DFT results

compound & case & method & remark & result \\
\hline
clean (111) surface of copper & surface Cu atom (bonded to 9 Cu, and to Cl and Mo of the adsorbate; 0.1 Å above the adsorbate-free surface's top heavy atom) beside the adsorbed product of the step MoOCl4 → MoOCl3* + Cl*, coverage 1.14 per nm² & r²SCAN ΔSCF on r²SCAN+rVV10 geometries & its lab check passed, but had no case like this; may be in another magnetic state; the product may have lower forms & core-level Cu 2p3/2 binding energy (from the Fermi level, calibrated to one measured line) 932.51 eV; core-level Cu 2p3/2 binding-energy shift (relative to the substrate's own line) -0.29 eV; initial-state part of the Cu 2p3/2 shift (relative to the substrate's own line) -0.20 eV; final-state (screening) part of the Cu 2p3/2 shift (relative to the substrate's own line) -0.09 eV \\
fluorinated (-111) facet of m-HfO$_{2}$ (θ_F = 18.3 nm⁻²) & C atom (in CH3Al; bonded to 3 H and Al) of reacted AlMe3 (split into CH3Al (on F) and C2H6 (with no bond to the surface)), coverage 0.76 per nm² & HSE06 ΔSCF on r²SCAN+rVV10 geometries & its lab check passed, but had no case like this; the surface is metastable, as it has a lower form; other products may be lower & core-level C 1s binding energy (from the vacuum level of the adsorbate-free surface, calibrated to one measured line) 290.96 eV \\
pair of neutral Ag and I atoms in vacuum & lowest electronic state found, positive if the I end is positive & scalar-relativistic r²SCAN & - & dipole moment (0.8 Å apart) 1.06 D; dipole moment (0.9 Å apart) 0.15 D; dipole moment (1 Å apart) 1.46 D; dipole moment (1.1 Å apart) 0.72 D; dipole moment (1.2 Å apart) -0.29 D; dipole moment (1.3 Å apart) -1.15 D \\
reaction Ru(CH2CHCHCH2)(PhEt)(g) + 16 CH3CH(CH3)OH(g) → Ru(s) + 16 CH3C(CH3)O(g) + 12 CH4(g) & PhEt: ethylbenzene & ωB97M(2) with measured sublimation enthalpies & the same calculation in ωB97M-V missed its lab check & reaction enthalpy at 298 K -1.70 eV \\
Cu solute at the Σ7(321)[-111] STGB of fcc Rh & substituting on the most compressed Rh site, one solute atom per 0.81 nm² & r2SCAN & this method missed its lab check & segregation energy from a substitutional site in bulk Rh (negative if bound) -0.06 eV \\
reaction Mo(C6H6)* + O* → Mo* + cyclo[CH(O)CHCHCHCHCH]* on Mo(321) & - & rev-vdW-DF2 & this method missed its lab check; the barrier may be far too high, as the path may not begin at the reactant's lowest pose; only an estimate, as no saddle converged & activation barrier from the separately adsorbed reactants 2.56 eV \\
product adduct of SiF(OCH$_{3}$)$_{2}$(CH$_{2}$CH$_{2}$CH$_{3}$) and Si(OCH$_{3}$)(OSiH$_{3}$)$_{3}$ resulting from the gas-phase reaction between Si(OCH$_{3}$)$_{3}$(CH$_{2}$CH$_{2}$CH$_{3}$) and SiF(OSiH$_{3}$)$_{3}$ & singlet; second reactant: a molecular model of a fluoride; surface modeled: silica & ωB97X-D3(BJ) & - & Si-O distance (bond that the reaction forms) 1.62 Å; Si-O Mayer bond order (bond that the reaction forms) 1.22 \\
alpha-quartz SiO$_{2}$ & P interstitial, with the pure elements as reservoirs & rev-vdW-DF2 with HSE06 band edges & a lower state may be missing; not checked against measurements & formation energy with Fermi level in mid gap 4.40 eV; most stable charge with Fermi level in mid gap 0.00 e \\